DFT results

Formula & Symmetry & Theory & Calculated maximum gap around the Fermi energy [eV] & Calculated gap between the highest occupied and lowest unoccupied levels [eV] \\
\hline
ScAgZrSe4 & Imma & AM05 & 0.212 & 0.212 \\